Calculations on monoclinic HfTi2Ni4As4 (#6) with r2SCAN (remark: metallic, and in good metals electrons carry most of the heat) yield a B/G of 2.03, a speed of longitudinal sound waves of 5.52 km s⁻¹, a shear wave velocity of 3.01 km s⁻¹, an average elastic wave velocity vm of 3.36 km s⁻¹, a Debye characteristic temperature of 407 K and a κ_min of 1.1 W/m·K.